First-principles data

At the one-shot HSE06 on r2SCAN+rVV10 orbitals and geometries level, a free-standing rutile (P42/mnm) GeO2(110) slab with 6 cation layers (2×1 in-plane supercell, bare slab, 2 Y replacing Ge plus 1 O vacancy in a 36 Å² cell, dopants in the topmost cation layer) (remark: the same calculation in r2SCAN+rVV10 missed its lab check) shows a segregation energy of Y dopants from mid-film sites (negative if energetically favourable) of -1.215 eV per Y.